Calculated properties

Q: What does harmonic transition-state theory on optB88-vdW//rev-vdW-DF2 give for the reaction SiCl2N(C(CH3)(NCH(CH3)2))(CH(CH3)2)* → SiClN(C(CH3)(NCH(CH3)2))(CH(CH3)2)* + Cl* on Ni/Si-terminated NiSi(010) (axes b < a < c) (remark: the same calculation in rev-vdW-DF2 missed its lab check on barriers)?
A: The base-10 logarithm of the forward reaction rate constant in s⁻¹ at 200 °C is 10.5, the base-10 logarithm of the forward reaction rate constant in s⁻¹ at 300 °C is 10.9, the base-10 logarithm of the forward reaction rate constant in s⁻¹ at 400 °C is 11.2 and the log10(k_rev/s⁻¹) at 300 °C, per site at unit coverages is 7.3.

Task: estimate the r²SCAN ΔSCF on HSE06 geometries result for a Si atom (bonded to 4 N at 1.67 to 1.90 Å; 3.3 Å from the defect's centre; 2.4 Å into the amorphous Si3N4 from the interface) at a Si dangling bond (backed by three N) with Al in place of the Si (charge +2; 1.4 Å into the amorphous Si3N4 from the interface) in a stack of SiO2 on Si3N4 (remark: atoms' shifts narrowly missed their lab check; one small model of the interface; atoms move off their sites; a final state kept from drawing electrons into an empty level; the frozen core made Si's shifts 12% too large in test molecules).
Answer: EB − ⟨EB⟩ for Si 2p (average taken inside the amorphous Si3N4 without the defect) 2.32 eV

Task: estimate the rev-vdW-DF2 with HSE06 band edges result for interstitial aluminum (Al_i) in stibnite Sb2S3 (μi = μi(pure element) for every species) (remark: a lower state may be missing; not checked against measurements).
Answer: energy of defect formation with the Fermi level at the gap centre -1.32 eV and most stable charge state with the Fermi level at midgap 3 e

Q: What does HSE06 on r²SCAN geometries give for an O atom (bonded to 3 In and 1 Zn; 3.14 Å from the defect) at interstitial H (charge -1; as H on metal; nearest metals Ga at 1.7 Å, Zn at 2.2 Å, In at 2.2 Å, Zn at 2.8 Å and In at 3.1 Å) in amorphous In-Ga-Zn oxide (In:Ga:Zn = 1:1:2) (remark: such values missed their lab check; a learned potential made the glass; usually not the lowest form at this charge)?
A: The C_Q (e²qQ/h) of ¹⁷O is 0.88 MHz.

Task: estimate the DFT (r2SCAN) result for an O atom (bonded to 2 In and 1 Ga; 2.80 Å from the defect) at an O vacancy holding one H (charge -1; as H on metal; the missing O was bonded to 1 In and 2 Ga; nearest metals Ga at 1.3 Å, Ga at 1.8 Å, In at 2.4 Å, Ga at 3.1 Å and Ga at 3.6 Å) in amorphous In-Ga-O with In:Ga = 1:5 (remark: such values missed their lab check; a learned potential made the glass; the structure isn't a minimum in HSE06; it may ionize in a larger cell; metals trap two of the electrons, and in HSE06 such forms are almost never as stable as charge +1).
Answer: C_Q (e²qQ/h) of ¹⁷O 5.99 MHz and asymmetry parameter η of the electric field gradient tensor 0.49

Q: What does HSE06 on r²SCAN geometries give for an O atom (neighbours Zn at 1.88 Å (which has 3 O), In at 2.01 Å (4 O), In at 2.08 Å (6 O); 2.96 Å from the defect) at an O vacancy holding one H (charge +1; as H on metal; the missing O was bonded to 1 In, 1 Ga and 1 Zn; nearest metals Ga at 1.9 Å, Zn at 2.2 Å, Zn at 2.7 Å, In at 3.0 Å and Ga at 3.7 Å) in a-In–Ga–Zn–O with cation ratio In:Ga:Zn = 2:1:2 (remark: such values missed their lab check; a learned potential made the glass)?
A: The C_Q (e²qQ/h) of ¹⁷O is 5.45 MHz and the asymmetry parameter η of the electric field gradient tensor is 0.15.

Q: What does harmonic transition-state theory on optB88-vdW//rev-vdW-DF2 give for the reaction SiCl2I* → SiClI* + Cl* on Si/Ti-terminated Ti5Si3(0001) (remark: the same calculation in rev-vdW-DF2 missed its lab check on barriers; the program warned about an electronic state; the barrier may be too low, as DFT didn't follow the whole path)?
A: The base-10 logarithm of the forward reaction rate constant in s⁻¹ at 200 °C is 7.1, the base-10 logarithm of the forward reaction rate constant in s⁻¹ at 300 °C is 8.2, the base-10 logarithm of the forward reaction rate constant in s⁻¹ at 400 °C is 8.9 and the log10(k_rev/s⁻¹) at 300 °C, per site at unit coverages is -4.6.

Task: estimate the RPBE ΔSCF on r²SCAN+rVV10 geometries result for a Si atom (in C3H9Si; bonded to 3 C, and to N of the surface) of the adsorbed product of the step N-H* + SiMe3(NMe2) → N-SiMe3* + HNMe2 on θ-TaN(0001), with a full layer of NH in the places of the next N (surface concentration Γ = 1.12 nm⁻²) (remark: not checked against measurements; an idealized termination; the program warned about the relaxation's electronic state; the slab is probably too thin, so it may be 0.4 eV off; the product may have lower forms; the hole is probably overscreened in this small cell).
Answer: core-level Si 2p3/2 binding-energy shift (relative to Si bonded to N and 3 C in gaseous SiMe3(NMe2), after adding the adsorbate-free surface's work function) -2.56 eV

Q: What does hybrid DFT (HSE06) give for W on Mo's site in free-standing monolayer MoS2 (2H) under 4% biaxial tension (remark: a lower bound, as the guest's own compounds aren't counted; not checked against measurements)?
A: The defect formation energy in the neutral charge state, Mo-rich limit, bulk bcc W as the W reservoir is 0.13 eV and the defect formation energy in the neutral charge state, S-rich limit, bulk bcc W as the W reservoir is -2.64 eV.

Q: What does hybrid DFT (HSE06) give for a substitutional gadolinium impurity at the strontium site (GdSr) in cubic TiSrO3 (remark: a further charge may be stable; this method missed its lab check)?
A: The highest stable charge state is 1 e and the minimum stable charge state is 0.00 e.

Q: What does transition-state theory on HSE06-D3(BJ) on r²SCAN+rVV10 geometries give for one Ar atom on free-standing monolayer 1H-WS2 with a vacancy of one W and three of its S neighbours (cut from the upper face) (remark: not checked against measurements; the defect has reconstructed, with an atom moved to another site; rough, by a factor of ten or more; no tunnelling)?
A: The log₁₀ of the per-pore translocation rate in s⁻¹ from gas at 25 °C and 1 bar is -63.2 and the log₁₀ of the per-pore translocation rate in s⁻¹ from gas at 400 °C and 1 bar is -24.6.

Q: What does PBEsol on HSE06 geometries give for interstitial O (charge 0; 0.5 Å into the amorphous HfO2 from the interface; nearest its centre are O at 0.0 Å, O at 1.5 Å and Hf at 2.1 Å) in a stack of amorphous HfO2 on an amorphous InGaZnO4 substrate (remark: atoms' shifts narrowly missed their lab check; one small model of the interface)?
A: The initial-state contribution to the defect-induced O 1s binding-energy shift of an atom 2.8 Å from the defect's center is -0.16 eV, the initial-state contribution to the defect-induced O 1s binding-energy shift of an atom 2.9 Å from the defect's center is -0.04 eV, the initial-state contribution to the defect-induced Hf 4f binding-energy shift of an atom 3.0 Å from the defect's center is -0.07 eV, the initial-state contribution to the defect-induced O 1s binding-energy shift of an atom 3.0 Å from the defect's center is -0.04 eV, the initial-state contribution to the defect-induced Hf 4f binding-energy shift of an atom 3.1 Å from the defect's center is -0.06 eV and the initial-state contribution to the defect-induced O 1s binding-energy shift of an atom 3.1 Å from the defect's center is -0.05 eV.

Task: estimate the rev-vdW-DF2 result for adsorbed CH3CHCHNCH3 → adsorbed CH3CCHNCH3 + adsorbed H on θ-CuAl2(101) with Al/Cu termination (remark: not checked against measurements; the surface itself rearranges).
Answer: surface reaction energy ΔE, each adsorbate in its own cell 0.12 eV

Q: What does r²SCAN+rVV10 give for an N atom (bonded to 2 C and Hf, and to Ge of the surface; one of 2 alike) of intact adsorbed HfCp(NMe2)3 on bare Ge(100), with buckled dimers (p(2×2)) (coverage 0.78 per nm²) (remark: partly dissociated, with a bond stretched by over 18%)?
A: The N-C bond distance is 1.48 Å, the N-Hf bond distance is 2.42 Å, the r(N_ads–Ge_surf) is 2.04 Å and the Δz above the uppermost heavy atom of the adsorbate-free surface is 1.5 Å.

Q: What does HSE06 ΔSCF on r²SCAN geometries give for a Ga atom (neighbours O at 1.80, 1.82, 1.85 and 1.93 Å; nearest metal In at 3.00 Å; 3.06 Å from the defect) at interstitial H (charge +1; as a hydroxyl; nearest metals In at 2.5 Å, Ga at 2.5 Å, Ga at 2.7 Å, Ga at 3.1 Å and Ga at 3.1 Å) in amorphous In-Ga oxide (In:Ga = 1:1) (remark: not checked against measurements; a learned potential made the glass; includes a lasting rearrangement of the glass; without the cell's charged background, about 0.2 eV higher per unit of positive charge)?
A: The Ga 2p chemical shift in binding energy, referenced to the average of all Ga sites in the defect-free film is 0.65 eV.

Task: estimate the G0W0@ωB97X-D3(BJ)//ωB97X-D3(BJ) result for gaseous Ta(NEt2)2 (name: bis(diethylamido)tantalum) (remark: not checked against measurements).
Answer: electron binding energy of occupied level 1, numbered downward from the highest with degenerate levels taken together 5.5 eV, electron binding energy of occupied level 2, numbered downward from the highest with degenerate levels taken together 5.8 eV, electron binding energy of occupied level 3, numbered downward from the highest with degenerate levels taken together 6.1 eV, electron binding energy of occupied level 4, numbered downward from the highest with degenerate levels taken together 8.3 eV, electron binding energy of occupied level 5, numbered downward from the highest with degenerate levels taken together 8.9 eV and electron binding energy of occupied level 6, numbered downward from the highest with degenerate levels taken together 11.0 eV

Q: What does RPBE on r²SCAN geometries give for Fe on B's site in TiB2 [P6/mmm] (rich limits set by the pure elements or spontaneous vacancies, ignoring other compounds) (remark: not checked against measurements; may not be converged with the cell's size)?
A: The heat of solution of bulk iron at the Ti-rich limit is 3.22 eV and the heat of solution of bulk iron at the B-rich limit is 4.78 eV.

Q: What does RPBE on r²SCAN geometries give for a substitutional germanium impurity at the nitrogen site (GeN) in Nb2N (niobium nitride) [P-31m] (most favorable crystallographically distinct site, rich conditions limited only by the pure elements or spontaneous vacancies, no other intermetallics or compounds included) (remark: not checked against measurements)?
A: The heat of solution of bulk germanium at the Nb-rich limit is 2.43 eV and the heat of solution of bulk germanium at the N-rich limit is 4.87 eV.

Task: estimate the r²SCAN+rVV10 result for one HF molecule in non-crystalline As2Se3 (solute at rest in its lowest-energy site in one amorphous cell, centred 2.83 Å from the nearest atom of the solute-free host, minimum solute–host separation r(H–Se) = 2.12 Å) (remark: a learned potential made the glass).
Answer: Bader charge q_mol of the molecule -0.11 e, bond distance within the molecule 0.969 Å, Δr_max of the host atoms 0.23 Å and glass strain energy 0.05 eV

Task: estimate the PBEsol on HSE06 geometries result for a carbon–carbon defect pair (CO–CO) in HfO2 (hafnium oxide) [Pca2_1] (charge +1, spin 1/2, on the O site with 4 Hf at a mean 2.18 Å and the O site with 4 Hf at a mean 2.18 Å, about C1 symmetry, nucleus: Hf with 5 O at 2.03 to 2.22 Å and 2 C at 2.23 to 2.26 Å, 2.23 Å from the atom with the most spin) (remark: the electron may be partly the host's own).
Answer: N↑ − N↓ in the atom's Voronoi cell 0.116 electrons

Q: What does DD-PBE0 on HSE06 geometries give for N on O's site next to Zn on Al's site in alpha-Al2O3 [R-3c] (charge 0, spin 1, about C1 symmetry, nucleus: Zn with 5 O at 1.91 to 2.22 Å and 1 N at 2.28 Å, part of the defect, 2.28 Å from the atom with the most spin)?
A: The quadrupole coupling constant of ⁶⁷Zn is 22.9 MHz and the N↑ − N↓ in the atom's Voronoi cell is 0.034 electrons.

Task: estimate the r²SCAN+rVV10 result for non-polar orthorhombic (Pbcn) HfO2 with Sr on 3.12% of the cation sites and W on 3.12% of the cation sites (stress-free, one quasi-random Hf30SrWO64 cell).
Answer: ECN of O 2.8 and average bond length of O 2.072 Å

Task: estimate the DFT (r2SCAN) result for an arsenic–copper defect pair (AsGa–CuGa) in zinc blende GaAs [F-43m] (ground-state structure at each charge state q).
Answer: lowest principal value of the elastic dipole tensor for q = +1, EF = E_VBM (positive = expansive) -4.4 eV, intermediate principal value of the force dipole tensor (elastic dipole, positive for dilation of the crystal) in the +1 charge state, EF at the valence band top 1.3 eV and P1 in the +1 charge state for EF = Ev (elastic dipole principal values ordered P1 ≥ P2 ≥ P3, positive for dilatation of the crystal) 2.2 eV

Q: What does RPBE on r²SCAN geometries give for Mn on Nb's site in NbN [P-6m2] (rich limits set by the pure elements or spontaneous vacancies, ignoring other compounds) (remark: not checked against measurements)?
A: The heat of solution of bulk manganese at the Nb-rich limit is 2.07 eV and the heat of solution of bulk manganese at the N-rich limit is 0.16 eV.

Task: estimate the r²SCAN+rVV10 result for the reaction SiCl2(g) + CH3* → CH2(SiHCl2)* (insertion in a surface bond) at a surface Si atom on otherwise H-terminated 4H-SiC(11-20) (H adsorbed on a neighboring C atom, simulation cell of 1.07 nm²) (remark: not checked against measurements).
Answer: E_ads before reaction (negative = bound) -0.70 eV and reaction energy ΔEr with respect to the isolated reactants -1.92 eV

Q: What does a collision-limit estimate on PBE0-D3(BJ) give for the gas-phase reaction Fe(Me-amd)3 → Fe(Me-amd)2 + Me-amd (Me-amd: N,N'-dimethylacetamidinato) (remark: not checked against measurements; a ground state's spin is unsure)?
A: The upper bound on log10(k∞/s⁻¹) at 200 °C is 0.1.

Q: What does RPBE//r²SCAN+rVV10 give for the reaction O-H* + MgCp2 → O-Mg(C5H5)* + CpH (first ligand exchange) on hydroxylated monoclinic ZrO2(-111) with 2.3 terminal OH, 2.3 bridging OH and 2.3 H2O per nm² (1.33 nm² surface cell) (remark: not checked against measurements)?
A: The overall reaction energy, from separated reactants to separated products is -0.59 eV, the ΔE_rxn from the separated reactants to the adsorbed products, prior to desorption is -0.30 eV and the ΔE_des of the gaseous product is -0.29 eV.

Task: estimate the rev-vdW-DF2 result for CH2CH(O)CCH* dissociation to CHCCH(CH)O* + H* at the (100) surface of iridium (remark: not checked against measurements).
Answer: surface reaction energy ΔE, each adsorbate in its own cell -0.21 eV

Q: What does ωB97X-D3(BJ) give for the activated complex in the gas-phase protolytic reaction between In(CH3)Cl2 and HCl that yields InCl3 and CH4 (on the singlet potential energy surface)?
A: The distance between the H and C atoms of the bond being made is 1.53 Å and the Mayer bond order of the forming H-C bond is 0.31.

Task: estimate the r²SCAN+rVV10 result for a single Ru adatom on two layers of pseudomorphic Cu on Rh(111) (remark: not checked against measurements; the program warned about an electronic state; the slab's magnetism may be an artefact; the added element's arrangement is assumed).
Answer: Ea for hopping along the fast-diffusion direction 0.070 eV

Q: What does ωB97M-V//ωB97X-D3(BJ) give for gaseous Mn(CO)2(PH3) (name: dicarbonyl(phosphine)manganese) (remark: not checked against measurements; spin-contaminated)?
A: The adiabatic EA is 0.74 eV.

Q: What does DFT (r2SCAN) give for wurtzite CdS, space group P6₃mc (No. 186), doped with In at 2.78% of the Cd sites (5.5×10^20 cm^-3) (non-SOC calculation, ordered array of charge-neutral dopants, undoped r2SCAN+rVV10 cell parameters) (remark: not checked against measurements)?
A: The host-core-aligned shift of the valence band maximum (VBM) with doping is -0.030 eV, the VBM spectral weight is 96 %, the In contribution to the valence band maximum is 0.1 %, the ΔE_CBM (doped minus undoped, host cores aligned) is -0.102 eV, the spectral weight retained by the conduction band edge is 97 % and the indium character of the conduction band edge is 5.9 %.